At the HSE06 level, PdGe2O6 (Pbcn) shows a calculated electronic band gap of 2.7 eV.

At the HSE06 level, LaSb3Te6 (R3m) shows a calculated electronic band gap of 0.6 eV.